r2SCAN+rVV10 predicts that the etch step *AlF + HF(g) → *AlF-F + H (on 1 O) (HF splitting its H-F bond) on amorphous Al2O3 with 7.2 F per nm² (at a site with one Al that starts bonded to F at 1.78, O at 1.80, O at 1.88, O at 1.88 and O at 1.88 Å, 1.11 nm² cell) (remark: a surface atom is also pulled from its site; one patch of a glass that a learned potential made; one site of one small amorphous model; the surface is metastable, as it has a lower form) has a ΔE_ZPE for forming the product from the separated reactants of 0.09 eV.
r2SCAN+rVV10 gives the reaction Ge2H6(g) → GeH3* + GeH3* (dissociative adsorption; the two halves go to facing atoms of two dimer rows) at whichever two nearby dimer atoms give the lowest path (bare Si and bare Si) on clean Si(001)-2×1, strained by +3.0% in its plane (2.51 nm² cell) (remark: the path was followed in a higher electronic state) a difference in zero-point energy between the product and the separated reactants (product minus reactants) of 0.04 eV.
r2SCAN+rVV10 gives the reaction SiH2(g) → SiH2* (addition to dangling bonds; the Si atom bridges the two sites) at two bonded surface atoms (bare Ge and bare Ge) on Si(110) with H termination away from the reaction site (1.25 nm² slab cell) (remark: a structure isn't fully relaxed) a difference in zero-point energy between the product and the separated reactants (product minus reactants) of 0.17 eV.
r2SCAN+rVV10 gives the etch step Cl2(g) → 2 Cl (each on 3 Rh) (Cl2 breaking its Cl-Cl bond) on bare Rh(111) (0.99 nm² cell) (remark: r2SCAN+rVV10's magnetism here may be an artefact) a reaction ZPE change, ΔZPE_rxn (product minus separated reactants) of 0.03 eV.
r2SCAN+rVV10 predicts that the etch step *RuCl + *Cl → RuCl2(g) (the Ru is an adatom, and takes Cl from the terrace) on Ru(0001) with a terrace Cl coverage of 4.0 nm⁻² (lateral cell area of 1.01 nm²) (remark: the open-shell product is less sure) has a ZPVE correction to the reaction energy to the isolated products of -0.04 eV.
r2SCAN+rVV10 predicts that the etch step *TiCl2 + *O + HF(g) + HF(g) → *TiCl2-F + *O-H + HF(g) (HF splitting its H-F bond over TiCl2 and O, with a second HF as the proton's relay) on Cl-terminated rutile TiO₂(110) with terminal and bridging chlorine coverages of 2.6 and 2.6 nm⁻², respectively (reactant geometry around one Ti of the site: r(Ti-O) = 1.83, 1.84, 1.96, 2.01 Å, r(Ti-Cl) = 2.47, 2.50 Å, in-plane cell area 1.15 nm²) (remark: includes the strain of a crowded layer; other bonds change too; sensitive to the slab's thickness; the product isn't quite the equation's) has a change in zero-point energy from the separated reactants to the separated products of 0.14 eV.
r2SCAN+rVV10 predicts that the etch step *AuCl + *Cl → AuCl2(g) (the Au is an adatom, and takes Cl from the terrace) on Au(111) with a terrace Cl coverage of 0.9 nm⁻² (lateral cell area of 1.16 nm²) (remark: the open-shell product is less sure) has a ZPVE correction to the reaction energy to the isolated products of -0.01 eV.
r2SCAN+rVV10 gives the reaction TiCl4 → TiCl3* + Cl* (dissociative adsorption) on uncovered Mo(110) surface (1.12 nm² slab cell) (remark: the path is probably at a poor site) a difference in zero-point energy between the product and the separated reactants (product minus reactants) of 0.01 eV.
r2SCAN+rVV10 predicts that the reaction N-AlMe(OiPr)* + H → N-AlMe(OCMe2)* + H2 (hydrogen abstraction by a radical; following N-H* + AlMe2(OiPr) → N-AlMe(OiPr)* + CH4; the grafted Al is bonded to one N and one NH2 of the surface) on AlN(101̄0) with NH₂ on every surface Al and H on every surface N, one per atom (0.93 nm² slab cell) has a zero-point correction to ΔE_rxn, from the separated reactants to the separated products of -0.10 eV.
r2SCAN+rVV10 predicts that the reaction H* + H* → H2(g) (recombinative desorption) at neighbouring atoms of two dimers in one row (Si-H and Si-H) on otherwise clean Si(001)-2×1 with one C atom in the nearest like top site not bonded to the site (2.36 nm² slab cell) (remark: a bare dimer is flat rather than buckled in some state; a state with two lone dangling bonds may have a lower, spin-polarized form) has a zero-point correction to ΔE_rxn, to the separated products of -0.16 eV.
r2SCAN+rVV10 gives the reaction N-H* + CoCp2 → N-Co(C5H5)* + CpH (first ligand exchange) on β-Si₃N₄(0001), surface coverage 6.0 NH₂ nm⁻² and 6.0 NH nm⁻² (1.50 nm² slab cell) (remark: its electronic state is in doubt) a zero-point correction to ΔE_rxn, from the separated reactants to the separated products of -0.06 eV.
r2SCAN+rVV10 predicts that the reaction Si-N + HF → Si-F + H-N of one molecule with one Si-N bond in non-crystalline Hf₂Si₂O₅N₂ (at one 1.68 Å bond picked as typical, with the attacked Si bonded to 3 O and 1 N, and the leaving N to 2 Si and 1 Hf at angles of 117° and 121° to the bond) (remark: a learned potential made the glass; other bonds change too; the molecule splits at another bond first) has a ZPE(products) − ZPE(free reactant molecule) − ZPE(empty glass) of 0.12 eV.
r2SCAN+rVV10 gives the etch step *CuCl + *Cl → CuCl2(g) (the Cu is an adatom, and takes Cl from the terrace) on Cu(100) with a terrace Cl coverage of 5.9 nm⁻² (lateral cell area of 1.01 nm²) (remark: the open-shell product is less sure) a ZPVE correction to the reaction energy to the isolated products of -0.03 eV.
r2SCAN+rVV10 gives the reaction GaCH3(g) + H* → GaH(CH3)* (insertion in a surface bond) at a surface Ga atom on H-covered GaN(0001) surface (H-covered to 0.75 monolayer, 1.05 nm² periodic surface cell) (remark: other bonds change too) a difference in zero-point energy between the product and the separated reactants (product minus reactants) of 0.10 eV.
r2SCAN+rVV10 gives the reaction RuO4 → RuO3* + O* (dissociative adsorption) on uncovered Al(111) surface (1.10 nm² slab cell) (remark: other bonds change too) a difference in zero-point energy between the product and the separated reactants (product minus reactants) of 0.03 eV.
r2SCAN+rVV10 predicts that the reaction B-C + H2O → B-OH + H-C of one molecule with one B-C bond in amorphous SiBCN with 8% H (modelled as Si28B24N54C8H10) (at one 1.42 Å bond picked for a low transition state, with the attacked B bonded to 1 N and 1 C, and the leaving C to 1 B and 2 Si at angles of 117° and 125° to the bond) (remark: the glass is a bond-switching model; this glass's gap and easiest reactions may be those of defects; the molecule splits at another bond first; the attacked bond doesn't fully break) has a ZPE(products) − ZPE(free reactant molecule) − ZPE(empty glass) of 0.15 eV.
r2SCAN+rVV10 gives the etch step *ReO3 + *F → ReO3F(g) (the Re is an adatom, and takes F from the terrace) on Re(0001) with a terrace F coverage of 3.8 nm⁻² (lateral cell area of 1.05 nm²) a ZPVE correction to the reaction energy to the isolated products of 0.01 eV.
r2SCAN+rVV10 predicts that the ligand transfer Cl* + CF3COOH → CF3COO* + HCl, which hands CF3COO to a top Cu atom (originally bonded to 3 Cl) on (110)-oriented CuCl surface (lateral cell area of 1.60 nm²) (remark: the ligand ends on another atom; the whole slab distorted, so it may not be the real surface) has a change in zero-point energy from the separated reactants to the separated products of -0.14 eV.
r2SCAN+rVV10 predicts that the reaction Al (second layer) + Si (top layer) → Al (top layer) + Si (second layer) (direct exchange between the top two layers; the two bonded atoms swap places directly, with no adatom or vacancy to help) on clean strained Si(001)-(2×1), ε_∥ = +3.0% (2.51 nm² slab cell) (remark: a bare dimer is flat rather than buckled in some state; on this stretched face a flat dimer may be lower) has a zero-point correction to ΔE_rxn of 0.01 eV.
r2SCAN+rVV10 predicts that the ligand transfer F* + Hacac → acac* + HF, which hands acac to a top Si atom (originally bonded to 3 O and 1 F) on α-cristobalite SiO₂(101), θ(F) = 4.9 nm⁻² (lateral cell area of 1.63 nm²) (remark: the product has a lower form) has a change in zero-point energy from the separated reactants to the separated products of -0.07 eV.
r2SCAN+rVV10 predicts that the reaction Zn-O + HF → Zn-F + H-O of one molecule with one Zn-O bond in non-crystalline InGaZnO₄ (at one 1.99 Å bond picked for a low product, with the attacked Zn bonded to 4 O, and the leaving O to 1 Ga, 1 Zn and 1 In at angles of 100° and 116° to the bond) (remark: a learned potential made the glass; other bonds change too; the molecule falls apart with no barrier; includes a lasting rearrangement of the glass) has a ZPE(products) − ZPE(free reactant molecule) − ZPE(empty glass) of 0.13 eV.
r2SCAN+rVV10 predicts that the reaction Si-H + H2 → Si-H + H2 of one molecule with one Si-H bond in SiN:H (amorphous, H content 20 at.%, model Si₄₄N₆₂H₂₆) (H bound to 1 Si is displaced from Si with 1 H and 3 N ligands, at a single representative 1.47 Å bond) (remark: the glass is a bond-switching model; an exchange, so it measures only a rearrangement of the glass) has a vibrational zero-point term in the reaction energy (starting from the free molecule and the gas-free glass, ending with the by-product as free gas) of 0.00 eV.
r2SCAN+rVV10 gives the reaction Ti-O + H2O → Ti-OH + H-O of one molecule with one Ti-O bond in non-crystalline SrTiO₃ (for one 1.8 Å Ti–O bond chosen for a low-energy transition state, attacked Ti bonded to 5 O, leaving O bonded to 1 Ti and 3 Sr at 100°, 100° and 106° to that bond) (remark: a learned potential made the glass; other bonds change too; the attacked bond doesn't fully break) a ZPE(products) − ZPE(free reactant molecule) − ZPE(empty glass) of 0.12 eV.
r2SCAN+rVV10 predicts that the reaction Si3H8(g) → Si2H5* + SiH3* (dissociative adsorption) at the two atoms of one dimer (bare Ge and bare Ge) on otherwise Cl-covered Ge(001)-2×1 (2.56 nm² cell) (remark: one fragment hasn't reached its own site; other bonds change too) has a difference in zero-point energy between the product and the separated reactants (product minus reactants) of 0.06 eV.
r2SCAN+rVV10 predicts that the reaction OH* + CF3COOH → O2CCF3* + H2O (surface group's replacement) on hydroxylated ZrO₂ (monoclinic) (1̄11), 4.5 bridging OH/nm^2 (1.33 nm² slab cell) (remark: the product isn't quite the equation's) has a zero-point correction to ΔE_rxn, from the separated reactants to the separated products of -0.09 eV.
r2SCAN+rVV10 gives the etch step *Ga + *OH + HCl(g) → *Ga-Cl + H2O(g) (HCl turning OH into H2O) on hydroxylated β-Ga2O3(010), with 5.8 terminal OH and 5.8 bridging OH per nm² (periodic slab with a lateral area of 1.37 nm²) a change in zero-point energy from isolated reactants to isolated products of 0.05 eV.
r2SCAN+rVV10 gives the reaction RuCp2 → Ru(C5H5)* + C5H5* (dissociative adsorption) on uncovered Pt(111) surface (1.07 nm² slab cell) (remark: its electronic state is in doubt) a difference in zero-point energy between the product and the separated reactants (product minus reactants) of -0.04 eV.
r2SCAN+rVV10 gives the reaction Hf(NMe2)4 → Hf(NMe2)3* + NMe2* (dissociative adsorption) on unterminated amorphous HfO₂ (periodic cell with a 1.19 nm² cross section) (remark: one patch of a glass that a learned potential made) a zero-point correction to the reaction energy (from the separated reactants to the product) of 0.00 eV.
r2SCAN+rVV10 predicts that the etch step *NbBr4 + *Br → NbBr5(g) (the Nb is an adatom, and takes Br from the terrace) on Nb(110) with a terrace Br coverage of 0.8 nm⁻² (lateral cell area of 1.23 nm²) has a ZPVE correction to the reaction energy to the isolated products of -0.02 eV.